First-principles data

formula & symmetry & method & remark & ΔH_mix relative to PbS (Fm-3m) and CdS (Fm-3m) [meV/atom] \\
\hline
cubic Cd3PbS4 & No. 221 & DFT (r2SCAN) & doubtful: it includes the strain energy of another functional's geometry & 58.17 \\